DFT results

GaNdO$_{12}$Pb$_2$SrTi$_3$ in P1, No. 1 by the free ion's multiplets => free-ion μ$_{eff}$ of the f ion at 300 K 3.7 Bohr magnetons